Calculated properties

crystal; space group; system; method; electronic DOS in a window of about ±0.4 eV centered on the Fermi energy [states/eV per atom]
tetragonal Al3AuLa2Pd4; P-4m2, No. 115; neutral Al(La), 40-atom cell; r2SCAN+SOC; 0.542